Computed values

tetragonal Ag₂BaCl₄ (I422) by a fit to the RPA's screening (on r2SCAN's bands) → reciprocal screening length 1.29 Å⁻¹
AgInS2 (Pna21) by a fit to the RPA's screening (on r2SCAN's bands) → reciprocal screening length 1.22 Å⁻¹